DFT results

| Formula | Space group | System | Theory | Remark | Result |
|---|---|---|---|---|---|
| cubic gallium(III) arsenide (GaAs) | F-43m, no. 216 | As vacancy at the Ga core of the Lomer edge dislocation, Burgers vector 1/2⟨110⟩, line along ⟨110⟩, glide plane (001), core structure: 5/7 ring, one defect per 16.0 Å of line | r2SCAN | the crystal between the cell's cores is strongly sheared | lowest-energy site to core center distance (q = +1) 3.4 Å; ΔV/V (Voronoi) of its most favorable site in the clean core (q = +1) -6.0 % |
| cubic niobium metal (Nb) | Im-3m, no. 229 | interstitial H at the 1/2⟨111⟩ edge dislocation, b = 1/2⟨111⟩, line direction ⟨112⟩, slip plane (110), defect spacing of 8.0 Å along the line | PBEsol | - | distance of the lowest-energy site from the dislocation core centre 2.4 Å |